{"compound": "amorphous In-Zn mixed oxide with a molar In-to-Zn ratio of 5:1", "system": "In atom (bonded to 5 O and 1 H; to 5 O without the defect; 2.16 Å from the defect) at interstitial H (charge -1; as H on metal; nearest metals In at 1.9 Å, In at 2.0 Å, In at 2.2 Å, In at 3.2 Å and Zn at 3.3 Å)", "method": "LAK on r²SCAN geometries", "remark": "such values missed their lab check, which had only other elements; a learned potential made the glass; usually not the lowest form at this charge", "¹¹⁵In NQCC (C_Q) [MHz]": 241}
{"compound": "single molybdenum adatom on tantalum (110) subjected to 3% in-plane biaxial compression", "method": "transition-state theory on r²SCAN+rVV10", "remark": "not checked against measurements", "rate constant k_hop(25 °C) per path, easiest direction [s⁻¹]": 660, "rate constant k_hop(100 °C) per path, easiest direction [s⁻¹]": 57000, "rate constant k_hop(250 °C) per path, easiest direction [s⁻¹]": 9.2e+06, "rate constant k_hop(400 °C) per path, easiest direction [s⁻¹]": 1.5e+08}
{"compound": "bare tungsten(110) versus amorphous HfO2, OH coverage 6.7 nm⁻²", "system": "initial uptake of tetrakis(dimethylamido)hafnium after the inhibitor pyrrole (100 Pa; a full layer wherever it stays), precursor partial pressure 10 Pa", "method": "transition-state theory on rev-vdW-DF2//r²SCAN+rVV10 (no better than guessing on published processes)", "remark": "this method missed its lab check on sticking probabilities; first steps on ideal surfaces, not a film's selectivity; one patch of a glass that a learned potential made; this approach missed its lab check on selectivity; uptake on HfO2 is rough; uptake on W(110) is rough", "log10 of the relative uptake rate on W(110) versus HfO2 at 150 °C": -14.1}
{"compound": "tetragonal Pd5AgP", "space_group": "P4/mmm, #123", "method": "r²SCAN+SOC", "remark": "not checked against measurements", "total EPC strength λ": 0.206, "λtr along the a axis": 0.209, "transport EPC constant λtr (c axis)": 0.223, "ωln (log-averaged phonon frequency) [meV]": 14.5}
{"compound": "Pca2₁ HfO2 with 18.8% Sn on the cation sites", "system": "fully relaxed Hf26Sn6O64 supercell, one special quasi-random structure", "method": "LDA", "remark": "not checked against measurements; uncertain, as one strain is very soft", "Hill-averaged bulk modulus [GPa]": 204, "Hill-averaged shear modulus [GPa]": 111}
{"compound": "Sn(NMe2)4 adsorbed on fluorinated β-Ga2O3(010), with 2.9 terminal F and 8.7 bridging F per nm²", "system": "undissociated, 0.73 molecules/nm²", "method": "r²SCAN+rVV10", "remark": "the surface is metastable, as it has a lower form", "q_ads (Bader, net) [e]": 0.46, "adsorbate-induced shift of the vacuum level [eV]": -1.51}
{"compound": "a Si dangling bond (backed by two Ge and one O) near the interface of HfO2/SiO2 on Si0.75Ge0.25(001) strained to Si", "system": "0.4 Å into the Si0.75Ge0.25 from interface 4, the lower (001) face of Si0.75Ge0.25 against SiO2, total charge 0, reaction: Si-H + H′2 → Si-H′ + HH′", "method": "HISS", "remark": "one path at one site in one model; the reactants have a lower arrangement; the same calculation in HSE06 missed its lab check", "relative energy of the initial configuration (zero: neutral passivated defect alone + gaseous H2) [eV]": 0.49}
{"compound": "surface reaction SiH3Cl(a) → SiH3(a) + Cl(a) on the Si termination of CoSi2(111) in the presence of 16.1 preadsorbed Si atoms per nm²", "system": "supercell area of 1.12 nm²", "method": "RPBE//rev-vdW-DF2", "activation energy of the reverse reaction from the separately adsorbed products [eV]": 1.78, "transition-state energy relative to the gas-phase reactant [eV]": 1.15, "ΔEa,app (covered − clean), with gas-phase reference states [eV]": 0.02}
{"compound": "the reaction 5/3 Al(C2H5)3(g) + 1/2 [CoCl2]2(g) → CoAl(s) + 2/3 AlCl3(g) + 5 C2H4(g) + 5/2 H2(g)", "method": "optB88-vdW//rev-vdW-DF2", "remark": "this method missed its lab check, putting depositions too far uphill", "ZPE-uncorrected reaction energy (electronic energies only) [eV]": 0.63, "ΔG_rxn (200 °C, each gas at 1 bar) [eV]": -3.52, "ΔG_rxn (300 °C, each gas at 1 bar) [eV]": -4.24, "ΔG_rxn (400 °C, each gas at 1 bar) [eV]": -4.95}
{"compound": "the gas-phase ion-pair formation e⁻ + VOF → VF⁺ + O⁻ + e⁻", "method": "B2GP-PLYP-D3(BJ)//ωB97X-D3(BJ)", "remark": "not checked against measurements", "thermochemical threshold at 0 K [eV]": 12.55}
{"compound": "amorphous In-Ga mixed oxide with a molar In-to-Ga ratio of 1:1", "system": "O atom (bonded to 1 In and 2 Ga; 3.15 Å from the defect) at an O vacancy holding one H (charge +1; as H on metal; the missing O was bonded to 1 In and 2 Ga; nearest metals Ga at 1.7 Å, In at 2.2 Å, Ga at 2.8 Å, In at 3.4 Å and Ga at 3.6 Å)", "method": "LAK on r²SCAN geometries", "remark": "such values missed their lab check; a learned potential made the glass; includes a lasting rearrangement of the glass", "NQCC C_Q for ¹⁷O [MHz]": 3.97}
{"compound": "the gas-phase dissociation BCl2(PH3) → BCl(PH3) + Cl", "method": "ωB97M-V//ωB97X-D3(BJ)", "remark": "not checked against measurements; a ground state's spin is unsure; a ligand is only loosely held, with no true bond", "bond dissociation energy at 0 K [eV]": 4.20}
{"compound": "bare TiSi2 (001) substrate (C54 phase)", "system": "O atom (bonded to 2 Si and Ti of the surface) of reacted O2 (split into 2 × O (on Si and Ti)), at a coverage of 0.64/nm²", "method": "PBEsol ΔSCF on r²SCAN+rVV10 geometries", "remark": "not checked against measurements; the thin slab distorts; the surface is metastable, as it has a lower form; other products may be lower", "work-function-corrected O 1s binding energy shift vs. O with 2 bonded H neighbours in H2O vapour (Φ of the adsorbate-free surface added) [eV]": -4.51}
{"compound": "rutile SnO2", "system": "Ca at the Sn position (Ca_Sn), charge state -2, free-carrier scattering neglected, defect concentration 1 × 10²⁰ cm⁻³, T = 300 K, RTA", "method": "PBEsol (partly with r²SCAN force constants) + T-matrix and Boltzmann transport", "remark": "the same calculation in r2SCAN missed its lab check on dopants that give free carriers; the defect's scattering is probably a little low", "ν at 50% cumulative κL [THz]": 2.6, "phonon mean free path at 50% cumulative thermal conductivity [nm]": 66}
{"compound": "Ni_Pt in free-standing monolayer 1T-PtS2", "method": "HSE06", "remark": "may be a broken-symmetry spin state; such sites, shapes and spins missed their lab check", "M_tot (spin only, q = +1) [μB]": 1}
{"compound": "decomposition of surface-bound RuI2 to surface-bound RuI and iodine adatom on Ru(0001)", "method": "rev-vdW-DF2", "remark": "this method puts whole depositions too far uphill; a pose with a barely broken bond is lower", "ΔrE for separately adsorbed species [eV]": -0.02}
{"compound": "the reactant complex of the gas-phase protolysis RuCl4 + CH3OH → Ru(CH3O)Cl3 + HCl", "system": "singlet", "method": "ωB97X-D3(BJ)", "Σq_Hirshfeld (atoms of reactant 1) [e]": -0.17}
{"compound": "gaseous MoOFCl", "system": "name: chlorofluorooxomolybdenum", "method": "PBE0-D3(BJ)//ωB97X-D3(BJ)", "remark": "the singlet is spin-contaminated, so the true gap is probably about twice this", "S–T gap E_singlet − E_triplet (without ZPVE) [eV]": 0.29}
{"compound": "cubic Cu", "space_group": "Fm-3m, #225", "system": "Sb substituting for Cu at the unstable stacking fault for 1/2[1-10] slip on (110)", "method": "r2SCAN", "remark": "not checked against measurements", "ΔE_seg (site adjacent to the fault plane, nearest position, negative = segregation favored) [eV]": -0.246}
{"compound": "cation–anion co-doped tetragonal ZrO2 (P42/nmc) with La on 6.25% of cation sites and F on 3.12% of anion sites", "system": "fully relaxed Zr30La2O62F2 supercell, one special quasi-random structure", "method": "PBEsol", "remark": "the same calculation in r2SCAN+rVV10 missed its lab check", "mean static dielectric constant at fixed strain": 50.7, "smallest principal static relative permittivity, strain-clamped": 21.6, "middle eigenvalue of the static dielectric tensor at fixed strain": 61.7, "largest eigenvalue of the static dielectric tensor at fixed strain": 68.9}
{"compound": "gaseous CoBr(CO)⁻", "system": "doublet, anion of: bromo(carbonyl)cobalt", "method": "ωB97X-D3(BJ)", "Hirshfeld partial charge on cobalt [e]": -0.18, "Hirshfeld partial charge on bromine [e]": -0.46, "net Hirshfeld charge on coordinated CO [e]": -0.36, "Hirshfeld spin on Co": 1.31, "Hirshfeld spin on Br": 0.02, "Hirshfeld spin population of the CO ligand": -0.33}
{"compound": "CuCl(NH3)(g) dissociating to CuCl(g) and NH3(g)", "method": "r²SCAN-D4//ωB97X-D3(BJ)", "remark": "not checked against measurements", "bond dissociation energy at 0 K [eV]": 1.97}
{"compound": "the gas-phase dissociation VF3 → VF2 + F", "method": "ωB97M-V//ωB97X-D3(BJ)", "remark": "not checked against measurements", "bond dissociation energy at 0 K [eV]": 5.13}
{"compound": "aqueous cleavage of the Ge-Ge bond of GeH3-GeH3 (a cluster model of germanium) by OH⁻", "system": "reactants plus 3 explicit H2O, etchant conc. 1 M, direct non-adduct route", "method": "ωB97M-V/SMD//B3LYP-D4", "remark": "this method missed its lab check", "electronic energy change on forming the reactant complex from the isolated reactants [kJ/mol]": -19.0, "electronic energy of the first transition state relative to the separated reactants (Ge-O forms, Ge-Ge breaks and H transfer) [kJ/mol]": 33.8, "electronic energy change from the separated reactants to the intermediate in which the bond is broken and the central atom bears a new group [kJ/mol]": 19.8, "electronic energy of the second saddle point (H transfer) relative to the separated-reactant asymptote [kJ/mol]": 62.5, "product complex (PC) electronic energy relative to infinitely separated reactants [kJ/mol]": -9.0}
{"compound": "gas-phase reaction ScCp3 + NH3 → ScCp2(NH2) + CpH", "method": "ωB97M(2)//PBE0-D3(BJ)", "remark": "not checked against measurements", "reaction enthalpy ΔHr at T = 298 K [kJ/mol]": 20.2}
{"compound": "tetragonal (P42/nmc) ZrO2 with Ga on 6.25% of the cation sites and compensating vacancies on 1.56% of the O sites", "system": "clamped to the polar phase's (001) plane at +1% biaxial strain, in its own lowest orientation, one quasi-random Zr30Ga2O63 cell", "method": "r²SCAN+rVV10", "remark": "this method missed its lab check; the tetragonal cell is distorted, and is tetragonal only on average; functionals disagree widely", "mean static dielectric constant at fixed strain": 40.2, "out-of-plane static permittivity at fixed strain, fourfold axis in plane": 50.7, "smallest principal static relative permittivity, strain-clamped": 18.6, "middle eigenvalue of the static dielectric tensor at fixed strain": 48.8, "largest eigenvalue of the static dielectric tensor at fixed strain": 53.3}
{"compound": "subsurface interstitial H under the Si-terminated MnP-type RhSi(011) surface", "system": "axes b < a < c, 1.3 H atoms/nm², most stable site 2.15 to 4.3 Å deep", "method": "rev-vdW-DF2", "maximum host-atom displacement Δr_max [Å]": 0.14, "lattice distortion energy of the host [eV]": 0.14}
{"compound": "gas-phase dissociative ionization e⁻ + HfCp2Cl2 → HfCpCl2⁺ + Cp + 2 e⁻", "method": "ωB97M-V//ωB97X-D3(BJ)", "remark": "not checked against measurements", "thermochemical threshold at 0 K [eV]": 10.73}
{"compound": "[In(C2H3O2)2(H2O)4]⁺ in aqueous solution", "system": "octahedral, singlet, ligand bound by 2 carboxyl O; ligand, in any protonation state: acetate", "method": "ωB97M-V/SMD//B3LYP-D4 with no outer waters", "smallest Wiberg bond index for carboxy O atoms bound to In": 0.41, "In–O(ligand carboxyl) Wiberg bond order (max.)": 0.42, "lowest In–OH2 Wiberg bond index": 0.28, "maximum In–OH₂ Wiberg bond index": 0.33}
{"compound": "H-terminated Si(110) except at the reaction site", "system": "reaction GeH3C4H9(g) → GeH2C4H9* + H* (dissociative adsorption) at two bonded surface atoms (bare Si and bare Si), 1.25 nm² supercell", "method": "r²SCAN+rVV10", "remark": "not checked against measurements; other bonds change too; the product isn't quite the equation's", "reaction energy relative to the separated reactants [eV]": -1.25}
{"compound": "splitting of the Si–Br bond in Si(SiH3)3–Br (a cluster mimicking Si after halogen-based etching) on reaction with HF under aqueous conditions", "system": "1 further explicit water, etchant at 1 mol/L, associative path", "method": "ωB97M-V/SMD//B3LYP-D4", "remark": "this method missed its lab check", "relative Gibbs energy of the pre-reactive complex (25 °C, separated reactants as zero) [kJ/mol]": 31.2, "Gibbs free energy difference ΔG at 25 °C of transition state 1 (Si-F formation accompanied by H transfer) with respect to the sum of the isolated reactants [kJ/mol]": 35.0, "free energy ΔG of the reaction intermediate referenced to infinitely separated reactants (adduct, 25 °C) [kJ/mol]": 30.9, "ΔG of the product complex vs. separated reactants (25 °C) [kJ/mol]": 21.6}
{"compound": "gaseous IrI4⁻", "system": "triplet, anion of: iridium tetraiodide", "method": "ωB97M-V//ωB97X-D3(BJ)", "remark": "a ground state's spin is unsure", "S–T gap E_singlet − E_triplet (without ZPVE) [eV]": 0.17}